Task: estimate the DFT (r2SCAN) result for triclinic Sc$_{16}$Zr$_{2}$As$_{6}$P$_{9}$S$_{3}$ in P-1 (middle pair).
Answer: shortest distance between the two Zr atoms 5.139 Å

Task: estimate the DFT-PBEsol result for triclinic In$_{7}$ZrS$_{8}$ in P1 (middle pair).
Answer: shortest distance between the two Zr atoms 3.426 Å

Task: estimate the DFT (r2SCAN) result for orthorhombic Rh$_{25}$Zr$_{2}$ in Immm (close pair).
Answer: shortest distance between the two Zr atoms 2.974 Å